With rev-vdW-DF2, we obtain for the Ag-Cu-In compound Ag<sub>5</sub>Cu<sub>2</sub>In<sub>5</sub> (#156) a ΔH<sub>f</sub> of 0.11 eV atom⁻¹. With DFT-LDA, we obtain for GaBN2 (P3m1) a volume per atom of 8.6 Å3/atom. Calculations on the La-Zn compound LaZn (#221) with GGA-PBEsol yield a density ρ of 6.755 g/cc, an average nearest-neighbour interatomic distance of 3.195 angstrom, a cell parameter a of 3.689 angstrom and a mean bond length between the La site and its 8 nearest neighbours of 3.195 angstrom. When LaZn (Pm-3m) is measured, a = 3.758 Å (cubic). With DFT-LDA, we obtain for As<sub>4</sub>S<sub>4</sub>TeSe (#44) (uniaxial strain ε = -1.5% along [100]) (remark: doubtful: it relaxed to a cell whose proportions differ from the given one's by over 8%) a strain energy per atom of 1.708 meV atom⁻¹ and an axial stress under uniaxial loading (tensile positive) of -1.582 GPa.